rev-vdW-DF2 run on NiCl on Si-precovered (15.6 nm⁻²), Si-terminated NiSi₂(111), 1.15 nm² cell (remark: an adsorbed state may be short-lived) finished: d(Ni_ads–Si_surf), shortest = 2.11 Å, d(Cl_ads–Si_surf), shortest = 2.30 Å, internal Ni-Cl bond length of the adsorbate = 2.31 Å
rev-vdW-DF2 run on NiCl adsorbed on Ni/Si-terminated NiSi(111) precovered with 5.2 I per nm², 1.16 nm² cell (remark: the layer rearranges into a higher form than its reference, and a lower one may exist) finished: d(Ni_ads–Si_surf), shortest = 2.26 Å, shortest nickel-nickel bond from adsorbate to surface = 2.56 Å, d(Cl_ads–Si_surf), shortest = 2.18 Å, internal Ni-Cl bond length of the adsorbate = 2.38 Å